Computed values

Task: estimate the ωB97M-V//r2SCAN+rVV10 result for the reaction B(CH3)3(g) → B(CH3)2* + CH3* (dissociative adsorption) at two neighbouring atoms of a step's edge (bare C and bare C) on otherwise H-terminated 4H-SiC(0001) with bilayer steps (2.62 nm² surface cell) (remark: not checked against measurements).
Answer: adsorption energy before reaction, E(adsorbed) − E(separated) -0.42 eV and product energy referenced to the separated reactants -2.97 eV

Q: What does transition-state theory on optB88-vdW//r2SCAN+rVV10 give for the reaction Mo(MeCp)(CO)2(NO) → O* + C8H7MoNO2* (Mo(MeCp)(CO)2(NO) = dicarbonyl(methylcyclopentadienyl)(nitrosyl)molybdenum) at a full inhibitor layer of acetylacetone (enol) (bound by Hacac → C5H7O2* + ½ H2; 3.3 per nm²) on bare molybdenum(110) (1.54 nm² supercell, gas pressure 10 Pa) (remark: not checked against measurements; a higher saddle may lie on the way; a spectator ligand has slipped on or left its metal; the inhibitors move aside, over an unknown barrier; with estimated vibrations)?
A: The log10(net TOF / s⁻¹) at 150 °C, without competing reactions is -23.9, the log10(net TOF / s⁻¹) at 250 °C, without competing reactions is -20.2 and the log10(net TOF / s⁻¹) at 350 °C, without competing reactions is -17.7.

Task: estimate the rev-vdW-DF2 result for CH/RuSi(110), CsCl-type, Ru/Si-terminated surface (surface cell area 0.97 nm²).
Answer: electron work function at a surface coverage of 1.0 nm⁻² 5.02 eV, average Bader charge per adsorbate at a coverage of 1.0 nm⁻² -1.06 e, electron work function at a surface coverage of 4.1 nm⁻² 4.74 eV, average Bader charge per adsorbate at a coverage of 4.1 nm⁻² -1.06 e, electron work function at a surface coverage of 6.2 nm⁻² 4.43 eV and average Bader charge per adsorbate at a coverage of 6.2 nm⁻² -1.23 e

Task: estimate the optB88-vdW//rev-vdW-DF2 result for cyclo[C(CHCH)CHCHCHCHCH]_ad + O_ad → cyclo[C(CHC)CHCHCHCHCH]_ad + OH_ad on the (10-15) surface of Ru (remark: the same calculation in rev-vdW-DF2 missed its lab check).
Answer: Ea relative to separately adsorbed reactants 1.27 eV

Task: estimate the r2SCAN with HSE06 band edges result for copper in an interstitial position in hexagonal La2O3 (remark: a lower state may be missing; such peaks were too low in GaN).
Answer: PL peak position for radiative hole capture by the -1 charge state 2.78 eV

Q: What does transition-state theory on HSE06-D3(BJ)//r2SCAN+rVV10 give for bis(ethylcyclopentadienyl)ruthenium adsorbed on a full inhibitor layer of acetylacetone (enol) (bound by Hacac + NH2* → C5H7O2* + NH3; 3.4 per nm²) on amorphous Si3N4 with 4.3 NH2 and 4.3 NH per nm² (1.16 nm² cell, gas at 10 Pa) (remark: not checked against measurements; one patch of a glass that a learned potential made; the slab has a lower form; with estimated vibrations)?
A: The log10 of the equilibrium site occupancy (fraction of sites) by the intact molecule at 250 °C, neglecting reactions is -7.8.

Task: estimate the B2GP-PLYP-D3(BJ)//ωB97X-D3(BJ) result for the gas-phase dissociative ionization e⁻ + Sc(SiMe3)Cl2 → ScCl2 + SiMe3⁺ + 2 e⁻ (remark: not checked against measurements).
Answer: thermodynamic threshold energy at 0 K 8.60 eV

Q: What does harmonic transition-state theory on rev-vdW-DF2 give for the reaction cyclo[CH(SiI3)CHCHCHCH]* → cyclo[CH(SiI2)CHCHCHCH]* + I* on Si-terminated hexagonal MoSi2(10-11) (remark: this method missed its lab check on barriers)?
A: The log10 of the rate constant of the forward reaction in s⁻¹ at 200 °C is 6.7, the log10 of the rate constant of the forward reaction in s⁻¹ at 300 °C is 7.7, the log10 of the rate constant of the forward reaction in s⁻¹ at 400 °C is 8.5 and the log10 of the probability of reaction per surface impingement from the gas at 300 °C is 0.0.